Q: What does rVV10 give for Mo$_2$S$_7$SeV$_2$ [P3m1, #156]?
A: The unit-cell parameter a is 3.231 angstrom and the c lattice constant is 24.66 angstrom.